Ir (iridium) (Fm-3m), Ar_i diffusion, under 1 bar of Ar, as if the solution stayed dilute and no compound formed by RPBE + harmonic transition-state theory on rescaled r²SCAN geometries and vibrations (remark: not checked against measurements; the small cell strains the interstitial, raising its energy; the small cell strains the saddle, raising its energy) -> log10 of the permeability in atoms/(m s) (100 °C) -206.6, log10 of the permeability in atoms/(m s) (400 °C) -107.6, log10 of the permeability in atoms/(m s) (800 °C) -61.6
CoSi2 (cobalt disilicide) (Fm-3m), P_i diffusion, at rest P takes a site of Co and pushes that atom out, under 1 bar of P2, as if the solution stayed dilute and no compound formed by r²SCAN + harmonic transition-state theory (remark: not checked against measurements; reaching this path from the most stable site may cost more) -> log10 of the permeability in atoms/(m s) (100 °C) -23.5, log10 of the permeability in atoms/(m s) (400 °C) -5.0, log10 of the permeability in atoms/(m s) (800 °C) 3.6
Ni2Al3 (P-3m1), P_i diffusion, at rest P takes a site of Al and pushes that atom out, in the fastest direction, within the (001) plane, under 1 bar each of PH3 and H2, as if the solution stayed dilute and no compound formed by r²SCAN + harmonic transition-state theory (remark: not checked against measurements; one saddle of the network is mostly a move of host atoms, with an assumed prefactor) -> log10 of the permeability in atoms/(m s) (100 °C) -1.3, log10 of the permeability in atoms/(m s) (400 °C) 9.7, log10 of the permeability in atoms/(m s) (800 °C) 14.9
Ta (elemental tantalum) (P4_2/mnm), B_i diffusion, in the fastest direction, within the (001) plane, under 1 bar each of B2H6 and H2, as if the solution stayed dilute and no compound formed by r²SCAN + harmonic transition-state theory (remark: this method missed its lab check on diffusivities; beyond the dilute limit, so only a formal value) -> log10 of the permeability in atoms/(m s) (100 °C) 19.8, log10 of the permeability in atoms/(m s) (400 °C) 23.4, log10 of the permeability in atoms/(m s) (800 °C) 25.2
ZrN (Fm-3m), He migration by the interstitial mechanism, under 1 bar of He, as if the solution stayed dilute and no compound formed by RPBE + harmonic transition-state theory on rescaled r²SCAN geometries and vibrations (remark: not checked against measurements) -> log10 of the permeability in atoms/(m s) (100 °C) -53.8, log10 of the permeability in atoms/(m s) (400 °C) -22.6, log10 of the permeability in atoms/(m s) (800 °C) -8.2